Simulation summary

trigonal AlB2N2P (P3m1, no. 156) | DFT (LDA) | me*: 0.39 mₑ
RhTeBr (P3m1) | vdW-DF | me*: 1.06 mₑ
monoclinic In2CaSiO6 (Cc, no. 9), -2.4% equibiaxial strain in (001) | DFT (PBEsol) | me*: 0.34 mₑ
hexagonal zinc(II) oxide (P63mc, no. 186) | DFT (r2SCAN) | me*: 0.18 mₑ [expt.: ZnO (hexagonal, P63mc): electron mass = 0.27 m_e (300 K)]
WSO6 (Cmmm) | TPSS (remark: doubtful) | me*: 0.58 mₑ
monoclinic C28H32HgO9 (C2, no. 5) | DFT (LDA) | me*: 3.28 mₑ
orthorhombic InBiCa2S5 (Cmc21, no. 36) | DFT (PBEsol) | me*: 0.27 mₑ
monoclinic Cu4KRbCl4I2 (Pm, no. 6), +3% equibiaxial strain in (100) | DFT (PBEsol) | me*: 0.36 mₑ
triclinic C6H7FO3 (P1, no. 1) | mBEEF | me*: 1.84 mₑ
beta-gallium(II) sulfide (P63/mmc, no. 194), +0.75% [11-20] uniaxial strain | MS1 | me*: 0.49 mₑ
monoclinic SnBa2Te3 (C2/c, no. 15) | optB86b-vdW (remark: doubtful) | me*: 0.29 mₑ
tetragonal carbon disulphide (P42/mnm, no. 136) | optB88-vdW (remark: doubtful) | me*: 1.20 mₑ